First-principles data

Ge(100)-(2×1):H with one H per dimer atom, etch step (*Ge)2(*GeH)GeH + HF(g) → (*Ge)2GeHF + *GeH2 (HF breaking the Ge-Ge dimer bond), simulation cell of 1.28 nm² by r2SCAN+rVV10 => newly formed Ge–F bond distance in the product state 1.77 Å, newly formed Ge–H bond distance in the product state 1.53 Å
Si0.5Ge0.5(100)-(2×1) with one F per dimer atom, etch step (*Si)2(*SiF)GeF + F(g) → (*Si)(*SiF)GeF2 + *Si• (F• breaking the Ge-Si back bond, from the Ge side), initial Ge site coordination: 1 F at 1.74 Å + 3 Si at 2.40/2.41/2.46 Å, A_cell = 1.22 nm² by r2SCAN+rVV10 (remark: its electronic state is in doubt; one random arrangement of the alloy) => d(Ge–F) of the new bond in the product 1.76 Å